r2SCAN run on ytterbium magnesium silicide YbMgSi in P-62m finished: bulk modulus K = 59 GPa
a learned potential, on a structure that the potential relaxed and DFT didn't run on GaO in P63/mmc finished: volume of the MLFF-optimized structure without DFT optimization = 12.82 A^3/atom, formation energy from a machine-learning potential on its own relaxed structure without DFT relaxation = -1.738 eV/atom, MLIP energy above competing phases (MLIP-relaxed structure, no DFT relaxation) = 158 meV/atom
r2SCAN run on lead rhenium oxide PbReO3 in R-3c finished: total magnetic moment per atom = 0.0 μB/atom
r2SCAN0 run on cesium lithium fluoride Cs2LiF3 in Cmcm finished: ΔEf = -3.0 eV/atom
PBE run on α-LiSiON finished: volume per atom = 10 A^3/atom
r2SCAN run on tantalum niobium boride Ta2NbB6 in P6/mmm finished: ΔEf = -0.7 eV/atom
r2SCAN+U run on Cr1 La1 O6 Te1 in P312 finished: ΔEf = -2.4 eV/atom
r2SCAN+D4 run on Cd(OH)2·H2O in Cm finished: ΔEf = -1.1 eV/atom
r2SCAN+rVV10 run on vacancy-ordered double perovskite rubidium hexabromoplatinate(IV), anion: Br finished: hydrolysis energy (forming HBr) = 0.95 eV per H₂O
r2SCAN run on La2Os2Zn in C2/c finished: density = 10.78 g cm⁻³, cohesive energy = 5.25 eV/atom, total density of states (TDOS) at EF = 0.78 per eV per atom
r2SCAN+rVV10 run on Be5 C3 K2 N8 in P1 finished: density = 1.85 g cm⁻³, signed distance to the hull of all other phases (positive above) = 29 meV/atom, cohesive energy = 5.38 eV/atom
r2SCAN run on intermetallic PdPbSn in F-43m finished: total magnetic moment per atom = 0.0 μB/atom